DFT results

HfNb₃C₄ in R3̄m, substitutional Y on the Hf site, 1 in 4 by DFT-PBE => DOS within ~0.4 eV of EF 0.336 states/eV per atom
TaWMoP3 in P3m1, neutral Ta-on-W antisite, 24-atom cell by DFT-PBEsol => DOS within ~0.4 eV of EF 0.397 states/eV per atom
HfPtSe₃Te in P3m1, under -1% of biaxial strain in the (0001) plane by LAK => DOS within ~0.4 eV of EF 0.177 states/eV per atom
ordered MgAl₀.₂₅In₀.₇₅ in R3̄m by DFT-PBE => DOS within ~0.4 eV of EF 0.395 states/eV per atom